First-principles data

Sn2(SO4)3 (R-3); r²SCAN+rVV10; dNN(S–O): 1.44 angstrom; dNN(Sn–O): 2.03 angstrom
Na2MgSiO4 (#7); r2SCAN meta-GGA; dNN(Si–O): 1.64 angstrom; dNN(Mg–O): 1.93 angstrom; dNN(Na–O): 2.25 angstrom
KNa2AuO2 (#58); r2SCAN meta-GGA; dNN(Au–O): 2.01 angstrom; dNN(Na–O): 2.23 angstrom; dNN(K–O): 2.81 angstrom
CdZnO2 (#115); r2SCAN meta-GGA; dNN(Zn–O): 1.98 angstrom; dNN(Cd–O): 2.19 angstrom
EuCu4As2 (#166); r2SCAN meta-GGA; dNN(Cu–As): 2.43 angstrom; dNN(Eu–As): 3.04 angstrom
Sr2Cu2ZrSe5 (C2/m); r2SCAN meta-GGA; dNN(Cu–Se): 2.40 angstrom; dNN(Zr–Se): 2.72 angstrom; dNN(Sr–Se): 3.04 angstrom
NiNb3Se6 (#182); r2SCAN meta-GGA; dNN(Ni–Se): 2.52 angstrom; dNN(Nb–Se): 2.60 angstrom
Wadsley–Roth Nb9O21(PO4) (#82); r2SCAN meta-GGA; dNN(P–O): 1.54 angstrom; dNN(Nb–O): 1.78 angstrom